Compound & Space group & Case & Functional & Remark & Result & experimental value \\
\hline
Pt$_5$PdGe$_3$ & Amm2 & - & vdW-DF2 & - & electronic DOS in a window of about ±0.2 eV centered on the Fermi energy 0.265 states/eV per atom & - \\
Zr$_{27}$O$_{49}$ & P3m1 & biaxially strained by +1.6% in the (11$\bar{2}$0) plane, cell otherwise fixed & optPBE-vdW & doubtful: the cells may differ in a second way, such as a distortion that only some of them made, so their differences needn't come from the stated change & electronic DOS in a window of about ±0.4 eV centered on the Fermi energy 0.173 states/eV per atom & - \\
HfFe$_6$Ge$_4$Si$_2$ & P6/mmm & - & PBEsol+DMFT & - & long-time d-shell moment in the paramagnet (maximum over sites) 0.904 Bohr magnetons; max. instantaneous d moment 1.884 Bohr magnetons; quasi-particle mass in units of the bare band mass 2.189 & - \\
PNO$_2$F$_6$ & C2/m & under biaxial strain of +1% in the (001) plane & BLYP+D3(BJ) & - & energy relative to the unstrained structure 0.519 meV per atom; mean in-plane normal stress in the tension-positive convention 0.637 GPa & - \\
K$_3$Tl$_3$H$_4$F$_2$ & C2 & - & r2SCAN meta-GGA & - & mean bond length between the Tl site and its 6 nearest neighbours 2.766 angstrom & - \\
Mo$_2$GaC & R3m & - & PET-OMAD-S (machine-learned potential) & - & K$_0$ 179 GPa & - \\
SrTiB$_4$ & P6/mmm & - & HSE06 hybrid DFT & - & theoretical band gap 0.00 eV & - \\
Sm$_4$SbSe$_3$ & I4/mmm & under biaxial strain of -2% in the (001) plane & DFT (PBEsol) & - & electronic DOS in a window of about ±0.2 eV centered on the Fermi energy 4.715 states/eV per atom; electron spin polarization in an energy window around E$_F$ 98.56 %; maximum spin magnetic moment on a single atom 5.582 Bohr magnetons; energy relative to the unstrained structure 10.37 meV per atom; mean in-plane normal stress in the tension-positive convention -3.272 GPa & - \\
CuBeSe2 & I-42d & - & r2SCAN meta-GGA & - & ΔH$_f$ -0.50 eV per atom & - \\
orthorhombic Cd4Hg2SeSTe4 & C222, No. 21 & (001) plane strained biaxially by -0.5% & r2SCAN meta-GGA & - & energy relative to the unstrained structure 0.263 meV per atom; mean in-plane normal stress in the tension-positive convention -0.204 GPa & - \\
SrTaNO$_2$ & Ima2 & under biaxial strain of -4.5% in the (001) plane & vdW-DF2 & - & theoretical E$_g$ (direct) 0.893 eV & unstrained SrTaNO2 (perovskite, I4/mcm): optical gap 2.1 eV (powder, 298 K, diffuse reflectance onset) \\
Ti$_4$RuAl$_5$ & P4/mmm & - & DFT (PBEsol) & - & V/N 15.4 Å^3/atom & - \\
AsCl$_3$ & R$\bar{3}$ & - & G0W0+BSE & - & lowest direct exciton binding energy 1.797 eV; lowest dipole-allowed exciton energy 4.755 eV; index of refraction n at a wavelength of 589 nm accounting for electron-hole attraction 1.754 & - \\
Lu$_2$S$_3$ & Pnma & - & rev-vdW-DF2 & doubtful & extinction coefficient at 589 nm 0.437 & - \\
NaBiTi$_2$O$_6$ & C2/m & - & DFT (PBEsol) & - & K$_0$ 70 GPa & - \\
Ti$_2$Al$_2$C$_3$ & C2/m & under +2.25% shear between [001] and [010] & MS-PBEl & - & electronic DOS in a window of about ±0.2 eV centered on the Fermi energy 0.340 states/eV per atom & - \\
Sc$_3$In$_5$ & Cmmm & - & HSE06 hybrid DFT & - & theoretical band gap 0.00 eV & - \\
RbLiZrF$_6$ & P312 & - & PET-MAD-S 1.6 (machine-learned potential) & without LO-TO splitting & ω$_{max}$(Γ) 569 cm-1 & - \\
SrAl$_2$P$_2$ & P6$_3$/mmc & - & r2SCAN meta-GGA & - & ΔH$_f$ -0.86 eV per atom & - \\
CaNiN & P4$_2$/mmc & - & DFT-LDA & - & K$_0$ 129 GPa & - \\
CdZn3S3Se & Cm & - & N12 & - & hole conductivity effective mass (directional harmonic mean) 0.466 m₀ & - \\
MoPd$_3$Si$_5$ & P3m1 & - & mBEEF & - & electronic DOS in a window of about ±0.2 eV centered on the Fermi energy 0.412 states/eV per atom & - \\
C$_4$H$_{12}$Cl$_2$CoN$_{20}$ & P4nc & - & r2SCAN+rVV10 & doubtful & hole conductivity effective mass (directional harmonic mean) 1.438 m₀ & - \\
Cd$_2$ZnSSe$_2$ & Cmc2$_1$ & uniaxial [100] strain of +1.2% & r2SCAN50 & - & theoretical E$_g$ (direct) 4.512 eV & - \\